Calculated properties

Compound	Space group	Case	Theory	Remark	Result
fluorinated (-111) facet of m-HfO2 carrying 18.3 F per square nanometre	-	reaction Hf(acnac)* + F* + Hacnac(g) → Hf(acnac)2* + HF(g) (acnac = 4-iminopent-2-en-2-olate) at a top Hf atom (originally bonded to 6 F; already out on the surface, 6.3 Å from its lattice site), rebuilt surface, 1.31 nm² simulation cell	rev-vdW-DF2//r2SCAN+rVV10	not checked against measurements; the surface has many rebuilt forms, and lower ones may exist; the surface is metastable, as it has a lower form	ΔE of ligand uptake -0.70 eV
amorphous In-Zn oxide (In:Zn = 1:2)	-	Zn atom (bonded to 4 O; 2.79 Å from the defect) at interstitial H (charge +1; as a hydroxyl; nearest metals Zn at 2.4 Å, Zn at 2.5 Å, Zn at 2.6 Å, Zn at 2.7 Å and In at 2.7 Å)	r2SCAN meta-GGA	not checked against measurements; a learned potential made the glass; without the cell's charged background, about 0.2 eV higher per unit of positive charge; with the core hole its sign may differ	Zn 1s binding energy shift in the initial-state approximation, relative to the Zn mean in the pristine film 0.27 eV; change in the atom's initial-state Zn 1s binding energy on introducing the defect 0.18 eV
AlN	P63mc	(10-10) cleavage through a layer of substitutional Fe on Al sites, wurtzite-type, 1 Fe per 4 planar primitive cells (1.62 at./nm²), electrically neutral cell, fracture through the 1.79 Å gap between atomic planes, Al and N in the outermost layer of each face	r2SCAN meta-GGA	not checked against measurements	change in unrelaxed cleavage energy per Fe atom with respect to the pristine crystal -0.89 eV; maximum traction under rigid separation 43.1 GPa; relative change in maximum cleavage stress compared with the pristine crystal -3.2 %
splitting of surface-bound HCOOH into surface-bound COOH and one hydrogen adatom on ruthenium (0001) precovered with methylcyclopentadienyl at an areal density of 1.9 nm⁻²	-	slab cell with a surface area of 1.59 nm²	harmonic transition-state theory on rev-vdW-DF2	this method missed its lab check on clean surfaces' barriers	log10 kf(200 °C) in s⁻¹ 11.1; log10 kf(300 °C) in s⁻¹ 11.3; log10 kf(400 °C) in s⁻¹ 11.5; log10(k_rev/s⁻¹) at 300 °C, per site at unit coverages 2.6
beta-Ga2O3	C2/m	Li_{Ga}-v_{O} complex, charge -1, spin 1/2, on the O site with 3 Ga at a mean 1.91 Å and the Ga site with 6 O at a mean 2.00 Å, about C1 symmetry, nucleus: O with 3 Ga at 1.85 to 1.94 Å, 1.85 Å from the atom with the most spin	HSE06 hybrid DFT	this charge is never the stable one	¹⁷O HFC principal value Aii (lowest in magnitude) -35.6 MHz; ¹⁷O principal hyperfine coupling constant (middle by magnitude) -36.2 MHz; largest-magnitude principal value of the ¹⁷O hyperfine tensor -66.0 MHz; core-polarization contribution to the ¹⁷O isotropic hyperfine coupling constant 7.42 MHz
near-interface As vacancy at Al2O3 on As-terminated GaAs(001)	-	3.6 Å into the GaAs from interface 1, the upper As-terminated (001) face of GaAs against Al2O3, at a site bonded to 4 Ga	r2SCAN meta-GGA	one site in one model; includes a wider rearrangement of the stack; the defect moves or rebonds away from this site; not converged with the cell's size; the same calculation in HSE06 missed its lab check	defect effective U parameter centered on charge state 0 -0.19 eV
rupture of the Si-N bond of Si(NH2)(OH)2-N(SiH3)2 (cluster model of silicon nitride) in aqueous solution by the anion HO2⁻ with its O-O bond kept	-	explicit solvation by 3 further H2O, 1 mol dm⁻³ etchant, by an associative mechanism	r2SCAN-D4/SMD//B3LYP-D4	this method missed its lab check	Gibbs free energy of association of the separated reactants into the reactant complex at 25 °C -18.4 kJ/mol; ΔG_TS1 relative to the sum of the isolated reactants (Si–O bond making, T = 25 °C) 35.1 kJ/mol; free energy of intermediate 1 (adduct) at 25 °C with respect to the separated reactants 16.1 kJ/mol; Gibbs free energy of the second transition state (H transfer) relative to the separated reactants at 25 °C 20.2 kJ/mol; relative Gibbs energy of the adduct INT2 (25 °C, separated reactants as zero) 1.7 kJ/mol; ΔG‡ for Si-O bond formation via TS3 measured from the separated reactants at 25 °C 33.0 kJ/mol
Si on C's site near the interface of nitrided SiO2 on the polar faces of 4H-SiC	-	6.4 Å into the 4H-SiC from interface 1, the Si face, (0001), of 4H-SiC against nitrided SiO2, at a site bonded to 4 Si, Fermi level at the VBM of 4H-SiC, against Si and graphite	HSE06 hybrid DFT	one site in one model; not checked against measurements	formation energy of the defect with charge q = +2 4.00 eV; formation energy of the defect with charge q = +1 3.91 eV; formation energy of the defect with charge q = 0 4.31 eV
Si	-	Au_{Si}-Li_{i} complex, charge +1, spin 3/2, about C3v symmetry, nucleus: Si with 4 Si at 2.35 to 2.36 Å, 5.86 Å from the atom with the most spin, mean of 3 alike	DD-PBE0 on HSE06 geometries	the ground state is unsure; the isotropic part lacks core polarization	isotropic hyperfine constant a(²⁹Si) -5.01 MHz; ²⁹Si anisotropic hyperfine parameter b (with A∥ = a + 2b) -1.74 MHz
aqueous cleavage of the In-O bond of In(OH)2(H2O)-OZn(OH)(H2O)2 (a cluster model of an oxide of In, Ga, Zn or Sn, such as IGZO or ITO) by water	-	hydrolysis in pure water, 3 additional explicit water molecules	ωB97M-V/C-PCM//B3LYP-D4	this method missed its lab check; includes the metal's uptake of water; the metal may hold too few waters; forms with a further bridge, which can be much lower, were left out	free energy change from the separate reactants to the In-O bond-breaking transition state at 25 °C 8.5 kJ/mol; G_rel of the product complex (25 °C, reference: infinitely separated reactants) -12.0 kJ/mol
reaction Cu(iPr-amd)* → Cu* + iPr-amd* on Al-terminated θ-CuAl2(001) precovered with 0.5 iPr-amd per nm²	-	1.83 nm² cell, iPr-amd: N,N'-diisopropylacetamidinate	harmonic transition-state theory on RPBE//rev-vdW-DF2	the surface itself rearranges; the barrier may be far too high, as the top wasn't joined to the reactant; no saddle, as the path falls straight to the products; may be too fast, as any rise to the separated fragments isn't counted	log10 kf(200 °C) in s⁻¹ 6.3; log10 kf(300 °C) in s⁻¹ 7.3; log10 kf(400 °C) in s⁻¹ 8.0; common logarithm of the reaction probability per surface collision from the gas phase at 300 °C, layer blocking not included 0.0
monoclinic HfO2	P21/c	S on O's site next to a vacancy of O, charge -1, spin 1/2, on the O site with 3 Hf at a mean 2.08 Å and the O site with 3 Hf at a mean 2.08 Å, about C1 symmetry, nucleus: O with 4 Hf at 2.14 to 2.26 Å, 2.14 Å from the atom with the most spin	r2SCAN on HSE06 geometries	this charge is never the stable one; the sign means little, as η is near 1	¹⁷O nuclear quadrupole coupling e²Qq/h 0.23 MHz
amorphous ternary oxide containing gallium and zinc in a mole ratio of 1 to 2	-	O atom (of a hydroxyl; neighbours Zn at 2.03 Å (which has 4 O), Zn at 2.12 Å (4 O), Zn at 2.13 Å (4 O); H at 0.972 Å; 0.97 Å from the defect) at interstitial H (charge +1; as a hydroxyl; nearest metals Zn at 2.5 Å, Zn at 2.5 Å, Zn at 2.5 Å, Zn at 2.9 Å and Ga at 2.9 Å)	r2SCAN with a full core hole	such values missed their lab check; a learned potential made the glass	defect-induced shift of the same atom's O K-edge onset 1.88 eV; change in oxygen K-edge X-ray absorption centroid energy from that of the same atom without the defect 0.81 eV
2H-phase MoS2 (P63/mmc) with 2.08% Cl-for-S substitution (dopant concentration 7.7×10²⁰ cm⁻³)	-	bulk van der Waals crystal, ordered neutral dopants, lattice fixed at undoped-host r2SCAN+rVV10 values, m (Cs) site, without spin-orbit coupling	LAK on r2SCAN+rVV10 geometries	not checked against measurements; another form is close in energy, and other methods may prefer it	theoretical mean energy of the in-gap dopant band (majority spin, VBM = 0) 0.57 eV; theoretical energy of the in-gap impurity band bottom in the majority-spin channel with respect to the valence band edge 0.46 eV; theoretical energy above Ev of the top of the majority-spin impurity band in the band gap 0.62 eV; in-gap impurity band filling (majority spin) 100 %; Cl-projected weight of the in-gap impurity band (majority spin) 9 %; projection of the spin-up (majority) in-gap impurity band onto the atoms adjacent to Cl 63 %
pristine (110) facet of Mo	-	ordered monolayer of the alcohol C4H10O (R-OH → RO* + ½ H2, R = butyl), packing density 4.09 molecules/nm², 2 per supercell	r2SCAN+rVV10 on rev-vdW-DF2 geometries	not checked against measurements	energy change per molecule on reaction of the gas with the uncoated surface (negative if energy is released) -2.06 eV; work function Φ of the uncoated substrate 4.77 eV
amorphous In-Ga-Zn oxide (In:Ga:Zn = 2:1:1)	-	In atom (bonded to 6 O; 3.85 Å from the defect) (the lower in coupling of 2 such) at an O vacancy holding two H (charge 0; as two H on metals; the missing O was bonded to 3 In; nearest metals In at 1.9 Å, In at 2.1 Å, In at 2.3 Å, In at 3.1 Å and Ga at 3.4 Å)	HSE06 on r2SCAN geometries	such values missed their lab check, which had only other elements; a learned potential made the glass	quadrupole coupling constant C_Q of ¹¹⁵In 128 MHz
gaseous SnMe3(Me-amd)	-	name: (N,N'-dimethylacetamidinato)trimethyltin	binary-encounter-Bethe (BEB) theory on G0W0 levels//ωB97X-D3(BJ)	not checked against measurements	total ionization cross section at an incident electron energy of 8 eV 0.0317 Å²; total ionization cross section at an incident electron energy of 10 eV 0.597 Å²; total ionization cross section at an incident electron energy of 12 eV 1.97 Å²; total ionization cross section at an incident electron energy of 15 eV 5.03 Å²; total ionization cross section at an incident electron energy of 20 eV 12.0 Å²; total ionization cross section at an incident electron energy of 30 eV 21.8 Å²
TiO2	I41/amd	anatase, pulled along [001] with all other stresses relaxed to zero	r2SCAN meta-GGA	past the first instability in r2SCAN	lowest phonon frequency at 17.5% tensile strain (small-supercell wavevectors, translational modes excluded, negative if imaginary) -2.83 THz; lowest phonon frequency at 20% tensile strain (small-supercell wavevectors, translational modes excluded, negative if imaginary) -4.46 THz
gas-phase dissociation CrCp(NH2)⁻ → CrCp + NH2⁻	-	-	ωB97M-V//ωB97X-D3(BJ)	not checked against measurements	ΔE_diss(0 K) 3.28 eV
isolated cobalt adatom on the clean (010) face of alpha-phase MoO3	-	without surface reaction	HSE06+D3(BJ)//r2SCAN+rVV10	the same calculation in r2SCAN+rVV10 missed its lab check; an atom lies within the surface	energy required to remove the adatom from the surface to vacuum as a free atom 3.53 eV
α-In2Se3-prototype monolayer AlGaS2Se (top to bottom S-Ga-Se-Al-S)	-	relaxed starting from the polar arrangement, bottom metal 4-fold, top metal 6-fold coordinated	HSE06 on r2SCAN+rVV10 geometries	not checked against measurements; another form is lower than the polar one	theoretical VBM–CBM gap 1.78 eV
amorphous ternary oxide containing indium and gallium in a mole ratio of 1 to 5	-	Ga atom (bonded to 4 O at 1.80 to 1.90 Å), pristine structure from quench run 6	r2SCAN meta-GGA	such values missed their lab check; a learned potential made the glass; the sign means little, as η is near 1	⁷¹Ga quadrupolar coupling constant C_Q -19.1 MHz; EFG asymmetry parameter η 0.92
Ga3AlP4	P-43m	point defect Cr_{i}, chemically ordered alloy, elemental reservoirs (Δμi = 0 for all species)	rev-vdW-DF2 with HSE06 band edges	a lower state may be missing; not checked against measurements	energy of defect formation with the Fermi level at the gap centre 2.38 eV; preferred defect charge q with the electron chemical potential at mid-gap 1 e
NiAl	Pm-3m	Sb diffusion via vacancies, on the Al sublattice, in a pair with one Al vacancy	RPBE on r2SCAN geometries	the same calculation in r2SCAN missed its lab check; an upper bound	activation energy of diffusion at a fixed vacancy concentration 1.37 eV